At the DFT-r2SCAN level, Sc2Zr3Zn3 (Immm) shows a zz component of the Sc electric-field-gradient tensor in its principal axis system of 3.30 ×10²¹ V/m², a Sc-site field-gradient asymmetry parameter of 0.39, an absolute value of the nuclear quadrupole coupling constant of scandium of 17.6 MHz and a highest zero-field quadrupole resonance frequency of the Sc nuclei of 3.70 MHz.

At the DFT-r2SCAN level, TaRh$_3$Zn$_2$ (P4/mmm) shows a zz component of the Ta electric-field-gradient tensor in its principal axis system of 11.1 ×10²¹ V/m², a Ta-site field-gradient asymmetry parameter of 0.00, an absolute value of the nuclear quadrupole coupling constant of tantalum of 847 MHz, a highest zero-field quadrupole resonance frequency of the Ta nuclei of 182 MHz, a zz component of the Zn electric-field-gradient tensor in its principal axis system of -0.34 ×10²¹ V/m² and a Zn-site field-gradient asymmetry parameter of 0.00.

According to DFT-r2SCAN, BaAuGe (P$\bar{6}$m2) has a zz component of the Ba electric-field-gradient tensor in its principal axis system of -8.86 ×10²¹ V/m², a Ba-site field-gradient asymmetry parameter of 0.00, an absolute value of the nuclear quadrupole coupling constant of barium of 50.6 MHz, a highest zero-field quadrupole resonance frequency of the Ba nuclei of 25.3 MHz, a zz component of the Ge electric-field-gradient tensor in its principal axis system of -6.66 ×10²¹ V/m² and a Ge-site field-gradient asymmetry parameter of 0.00.

At the DFT-r2SCAN level, Y$_2$ScAu$_3$ (P4/mmm) shows a zz component of the Y electric-field-gradient tensor in its principal axis system of -1.26 ×10²¹ V/m², an Y-site field-gradient asymmetry parameter of 0.00, a zz component of the Sc electric-field-gradient tensor in its principal axis system of 0.87 ×10²¹ V/m², a Sc-site field-gradient asymmetry parameter of 0.00, an absolute value of the nuclear quadrupole coupling constant of scandium of 4.65 MHz and a highest zero-field quadrupole resonance frequency of the Sc nuclei of 0.997 MHz.

At the r2SCAN+rVV10 level, Rb2KAgCl4 (Cmcm) shows a zz component of the Rb electric-field-gradient tensor in its principal axis system of 2.57 ×10²¹ V/m², a Rb-site field-gradient asymmetry parameter of 0.71, an absolute value of the nuclear quadrupole coupling constant of rubidium of 8.28 MHz, a highest zero-field quadrupole resonance frequency of the Rb nuclei of 4.47 MHz, a zz component of the K electric-field-gradient tensor in its principal axis system of -0.95 ×10²¹ V/m² and a K-site field-gradient asymmetry parameter of 0.26.

According to DFT-r2SCAN, V6Mo5Co (Immm) has a zz component of the Co electric-field-gradient tensor in its principal axis system of 0.55 ×10²¹ V/m², a Co-site field-gradient asymmetry parameter of 0.10, an absolute value of the nuclear quadrupole coupling constant of cobalt of 5.55 MHz and a highest zero-field quadrupole resonance frequency of the Co nuclei of 1.19 MHz.

At the r2SCAN+U level, ZnPu$_2$F$_8$ (C2/m) shows a zz component of the Zn electric-field-gradient tensor in its principal axis system of -6.90 ×10²¹ V/m², a Zn-site field-gradient asymmetry parameter of 0.33, an absolute value of the nuclear quadrupole coupling constant of zinc of 20.4 MHz and a highest zero-field quadrupole resonance frequency of the Zn nuclei of 5.99 MHz.

According to r2SCAN+rVV10, NaTl$_2$PSe$_4$ (I$\bar{4}$2m) has a zz component of the Na electric-field-gradient tensor in its principal axis system of -1.00 ×10²¹ V/m², a Na-site field-gradient asymmetry parameter of 0.00, an absolute value of the nuclear quadrupole coupling constant of sodium of 2.52 MHz, a highest zero-field quadrupole resonance frequency of the Na nuclei of 1.26 MHz, a zz component of the Tl electric-field-gradient tensor in its principal axis system of -13.7 ×10²¹ V/m² and a Tl-site field-gradient asymmetry parameter of 0.05.